Simulation summary

r²SCAN+D3(BJ) predicts that Al2CuAgTi2 [Amm2] has a density of states within about 0.4 eV of the Fermi energy of 0.510 states/eV per atom, a spin polarization near the Fermi level of -1.49 % and a maximum local spin moment of 1.258 Bohr magnetons.
AM05 predicts that the neutral point defect Vac_Ge (next to 3 Si and 1 Sn) in SnGe3Si [Cm] (30-atom cell) has a density of states within about 0.4 eV of the Fermi energy of 0.229 states/eV per atom.
HSE06 gives the point defect Au_Pt in Pt4LaCa [F-43m] (1 in 16) a density of states within about 0.4 eV of the Fermi energy of 0.460 states/eV per atom.
mBEEF gives the point defect Sb_Sn (next to 1 Pt and 1 Sn) in Sn3PtSr3 [P-1] (1 in 12) a density of states within about 0.4 eV of the Fermi energy of 0.388 states/eV per atom.
r²SCAN+rVV10 gives the point defect Bi_Nb in Nb2C [P-3m1] (1 in 18) a density of states within about 0.4 eV of the Fermi energy of 0.364 states/eV per atom.
r²SCAN+rVV10 predicts that the neutral point defect Ni_Co in Ni4PtCo2Fe [Pmmm] (32-atom cell) has a density of states within about 0.4 eV of the Fermi energy of 0.752 states/eV per atom, a spin polarization near the Fermi level of -63.42 %, a total spin magnetic moment of the cell of 39.37 Bohr magnetons and a maximum local spin moment of 3.061 Bohr magnetons.
MS-PBEl predicts that InCu2Sc2 [P4/mbm] (remark: doubtful: the k-mesh, or the interpolation on it, may be too coarse) has a density of states within about 0.4 eV of the Fermi energy of 0.657 states/eV per atom.
rVV10 gives Sn3VS3Se5 [Pm] a density of states within about 0.4 eV of the Fermi energy of 0.356 states/eV per atom, a spin polarization near the Fermi level of 37.74 % and a maximum local spin moment of 0.807 Bohr magnetons.